DFT results

When the reaction Mo(MeCp)(CO)2(NO) → Mo(MeCp)(CO)(NO)* + CO (Mo(MeCp)(CO)2(NO) = dicarbonyl(methylcyclopentadienyl)(nitrosyl)molybdenum) on amorphous Al2O3 with 7.2 OH per nm² (1.11 nm² cell, gas at 10 Pa) is calculated with transition-state theory on rev-vdW-DF2//r²SCAN+rVV10 (remark: not checked against measurements; one patch of a glass that a learned potential made; the slab has a lower form), the Arrhenius activation energy of the gaseous product's desorption step, 250 °C is 0.10 eV and the log10 of the rate coefficient for desorption of the gaseous product in s⁻¹ at 250 °C is 12.9.
We ran r2SCAN meta-GGA on an O atom (bonded to 2 In and 1 Ga at 1.87 to 2.19 Å) in a-InGaO (In:Ga = 1:1) (melt-quench model no. 3, without defects) (remark: such values missed their lab check; a learned potential made the glass) and found that its ¹⁷O NMR quadrupolar coupling parameter C_Q is 6.14 MHz and its quadrupole asymmetry parameter η is 0.19.
We ran r2SCAN meta-GGA on an O atom (bonded to 2 In and 1 Ga; 2.77 Å from the defect) at an O vacancy holding one H (charge +1; as H on metal; the missing O was bonded to 1 In and 2 Ga; nearest metals Ga at 1.7 Å, In at 2.2 Å, Ga at 2.4 Å, Ga at 2.7 Å and Ga at 3.5 Å) in amorphous In-Ga oxide (In:Ga = 3:1) (remark: not checked against measurements; a learned potential made the glass; without the cell's charged background, about 0.2 eV higher per unit of positive charge; with the core hole its sign may differ) and found that its initial-state ΔBE(O 1s) vs. the O mean in the defect-free film is -0.52 eV and its initial-state chemical shift of the O 1s XPS binding energy from the same atom's defect-free value is 0.08 eV.
We ran DFT-LDA on polar orthorhombic (Pca21) ZrO2 with Si on 6.25% of the cation sites, with the dopants filling adjacent cation planes in turn, normal to the polar phase's b axis (stress-free, Zr30Si2O64 cell, single domain, axis 1 the long one and 3 along the polarization as counted from fluorite) (remark: not checked against measurements) and found that its elastic stiffness C44 is 77 GPa, its elastic stiffness C55 is 66 GPa and its elastic stiffness C66 is 104 GPa.
When gaseous WSF⁻ (triplet, anion of: fluorosulfidotungsten) is calculated with ωB97M-V//ωB97X-D3(BJ) (remark: the singlet is spin-contaminated, so the true gap is probably about twice this; a ground state's spin is unsure), the singlet energy relative to the triplet (without ZPE) is 0.37 eV.
When bis(ethylcyclopentadienyl)ruthenium adsorbed on a full inhibitor layer of methanethiol (bound by MeSH → CH3S* + ½ H2; 6.1 per nm²), less one molecule per cell, on bare Cu(111) (1.48 nm² cell, gas at 10 Pa) is calculated with transition-state theory on optB88-vdW//r²SCAN+rVV10 (remark: not checked against measurements; the inhibitors move aside, over an unknown barrier; with estimated vibrations), the log10 θ_mol,eq (fractional, non-reactive) at 250 °C is -5.7.
When an O substitutional (O_Si) in Si (defect charge -1, 1 unpaired spin, O shifted off its lattice site, akin to an interstitial-vacancy complex, no phonon scattering by electrons or holes, 1E20 defects/cc) is calculated with r²SCAN + T-matrix and Boltzmann transport (remark: this method missed its lab check on dopants that give free carriers; leaves out scattering by the defect's spin or reorientation), the κ_lat(200 K) is 90.2 W/mK, the κ_lat(400 K) is 51.0 W/mK and the κ_lat(600 K) is 37.1 W/mK.
We ran harmonic transition-state theory on rev-vdW-DF2 on the CHC(O)NC* fragmentation step giving CNCO* + CH* on an Ru(101̄5) slab (remark: this method missed its lab check on barriers) and found that its log10 k_fwd (s⁻¹) at 200 °C is 5.8, its log10 k_fwd (s⁻¹) at 300 °C is 7.1, its log10 k_fwd (s⁻¹) at 400 °C is 8.0 and its log10 kb (s⁻¹ per site, unit coverages) at 300 °C is 1.7.
We ran LC-ωPBE-D3(BJ)/SMD//B3LYP-D4 on the aqueous etch step in which H2O, aided by ethylenediamine (en), breaks the Si-O bond of the SiO₂ model cluster Si(OH)₃-OSiH₃ (1 M etchant, 3 more waters treated explicitly, associative channel) (remark: this method missed its lab check) and found that its effective activation Gibbs energy at 25 °C (maximum rise above the lowest preceding minimum, reactants included) is 52.2 kJ/mol and its log10 k (Eyring, per bond, k in s⁻¹, 25 °C, 1 M etchant) is 3.6.
We ran HSE06 ΔSCF on r²SCAN+rVV10 geometries on a Ta atom (bonded to 4 N) of gaseous (tert-butylimido)tris(ethylmethylamido)tantalum (Ta(NtBu)(NEtMe)3) (free molecule) (remark: its lab check passed, but lacked some of these elements; its calibration, in a metal, may not carry over; less sure for a transition metal in a compound) and found that its Ta 4f7/2 photoelectron peak position on a vacuum-referenced binding-energy scale calibrated with one experimental line is 28.83 eV.
When rock salt Al0.67Sc0.33N with Gd on 12.5% of the cation sites (stress-free, one quasi-random Al26Sc16Gd6N48 cell) is calculated with r²SCAN+rVV10, the mean atomic charge of Al from Bader analysis is 2.50 e, the mean atomic charge of Sc from Bader analysis is 1.89 e, the mean atomic charge of Gd from Bader analysis is 1.87 e and the mean atomic charge of N from Bader analysis is -2.22 e.
When an O atom (bonded to 1 In, 2 Ga and 1 Zn; to 2 Ga and 1 Zn without the defect; 3.84 Å from the defect) at an O vacancy (charge +2; the missing O was bonded to 2 In and 1 Zn; nearest metals In at 2.1 Å, In at 2.4 Å, Zn at 2.7 Å, Ga at 3.1 Å and Zn at 3.4 Å) in amorphous multicomponent oxide with In, Ga and Zn cations in a mole ratio of 2:1:2 is calculated with r2SCAN meta-GGA (remark: such values missed their lab check; a learned potential made the glass), the ¹⁷O NMR quadrupolar coupling parameter C_Q is 2.53 MHz and the quadrupole asymmetry parameter η is 0.32.
We ran ωB97M-V/C-PCM//B3LYP-D4 on the aqueous cleavage of the Si-O bond of SiF2-O in the ring SiF2O(SiH2O)4 (a cluster model of SiO2) by water (3 further explicit waters, in pure water, associative path) (remark: this method missed its lab check) and found that its effective activation Gibbs energy at 25 °C (maximum rise above the lowest preceding minimum, reactants included) is 51.2 kJ/mol and its decadic logarithm of the Eyring–Polanyi rate per bond in s⁻¹ at 25 °C in neat water is 3.8.
We ran ωB97X-D3(BJ) on the gas-phase reaction IrF₆ + CH₃OH → Ir(CH₃O)F₅ + HF and found that its r(Ir–F) of the reacting bond in the first reactant is 1.83 angstrom, its Ir–F Mayer bond order in the first reactant (reacting bond) is 0.96, its atomic charge of Ir in the first reactant from Hirshfeld population analysis is 0.87 e, its H–O bond length (reacting bond, second reactant) is 0.96 angstrom and its H-O Mayer BO (reacting bond, reactant 2) is 0.98.
When wurtzite GaN with Zn on 8.33% of the cation sites and Ge on 8.33% of the cation sites (stress-free, one quasi-random Ga40Zn4Ge4N48 cell) is calculated with r²SCAN+rVV10 (remark: not checked against measurements), the electromechanical coupling coefficient k_t² is 1.5 %.
When substitutional Mn on the Ga site (Mn_Ga) in α-Ga₂O₃ is calculated with DD-RSH-CAM (remark: less sure for a partly filled d or f shell; the host's gap may be too wide; this method missed its lab check), the ε(0/+) − Ev is 2.48 eV, the Ec − ε(0/+) is 3.42 eV, the ε(-/0) − Ev is 3.73 eV and the Ec − ε(-/0) is 2.18 eV.
We ran HSE06 ΔSCF on a Si atom (bonded to 3 O at 1.64 to 1.65 Å and 1 Si at 2.62 Å; 1.3 Å from the defect's centre; 3.1 Å into the amorphous SiO2 from the interface) at an O vacancy (charge 0; 3.0 Å into the amorphous SiO2 from the interface) in a stack of SiO2 on Si0.75Ge0.25(001) strained to Si (remark: atoms' shifts narrowly missed their lab check; one small model of the interface; the alloy is an ordered stand-in; the frozen core made Si's shifts 12% too large in test molecules) and found that its Si 2p core-level shift relative to the same atom in the defect-free structure is -0.66 eV.
We ran ωB97M-V/SMD//B3LYP-D4 with no outer waters on aqueous [CeF2(H2O)6]⁺ (dodecahedral, doublet) and found that its min. Ce-F Wiberg bond order (WBO) is 0.68, its highest Wiberg bond index (WBI) between Ce and F is 0.69, its smallest WBI between Ce and a coordinated water molecule is 0.23 and its max. WBI(Ce–OH2) is 0.26.
When the Ru_3 cluster on a 1T-SnS₂ monolayer (no reaction with the surface) is calculated with rev-vdW-DF2 (remark: the same calculation in r2SCAN+rVV10 missed its lab check; a much lower form may have been missed; rests on an intact structure that is metastable against reacting with the surface; its magnetic state differs between methods; the flat form isn't level), the energy of the heaped or upright form less the flat-lying form is 0.67 eV.
When Si diffusing interstitially in A-La₂O₃ (path: the lowest for long-range travel within one plane, charge 0) is calculated with r2SCAN meta-GGA (remark: a rival form or path lies close; not checked against measurements), the lowest eigenvalue of the saddle-point elastic dipole tensor relative to the orientation-averaged ground state (positive for lattice expansion) is -9.0 eV, the middle eigenvalue of ΔP = P_saddle − ⟨P_ground state⟩, with ⟨ ⟩ the average over orientations (positive for lattice expansion) is 0.7 eV and the largest principal value of the saddle-point elastic dipole tensor relative to the orientationally averaged ground-state dipole tensor (positive for lattice expansion) is 10.7 eV.
We ran DFT-LDA on Si-doped wurtzite Al₀.₇₅Sc₀.₂₅N with Si on 6.25% of cation sites and charge-compensating vacancies on 2.08% of cation sites (stress-free, single Al₃₂Sc₁₂Si₃N₄₈ special quasirandom structure, collective polarization reversal through the hexagonal-BN-like intermediate) (remark: the same calculation in r2SCAN+rVV10 missed its lab check; real films switch at far lower fields) and found that its intrinsic coercive field from the maximum slope of the switching path, forward is 14.7 MV/cm and its intrinsic Ec from the steepest slope of the path (backward) is 15.9 MV/cm.
When V_O with 2 La replacing 2 adjacent Hf near the a-HfO₂/a-In₂O₃ interface (1.0 Å from interface 1 on the amorphous HfO₂ side) is calculated with HISS (remark: one site in one model; a metastable level in HSE06; the same calculation in HSE06 missed its lab check), the thermodynamic transition level ε(+2/+1) relative to the valence band maximum of amorphous In₂O₃ is 2.39 eV and the thermodynamic transition level ε(+1/0) relative to the valence band maximum of amorphous In₂O₃ is 1.20 eV.
When atomic I adsorbed on Sc/Si-terminated ScSi(010) (axes c < a < b) is calculated with RPBE//rev-vdW-DF2 (remark: the same calculation in rev-vdW-DF2 missed its lab check; the program warned about an electronic state), the ΔE_ads (negative for stable adsorption) is -3.44 eV and the ΔE_form (ref. HI(g) and H₂(g)) is -2.40 eV.
We ran r2SCAN meta-GGA on H interstitial in low-density amorphous InGaZnO₄ (4.75 g/cm³) (structure 5, 168 atoms per cell) (remark: a learned potential made the glass; not checked against measurements; the RPA puts such levels lower in energy) and found that its level depth EC − ε(+1/-1) with each charge at its own most stable site (charge -1 limited to the hydride form) is -0.60 eV and its thermodynamic (+1/-1) level measured downwards from the conduction band minimum, with the site optimized separately for each charge state is -0.55 eV.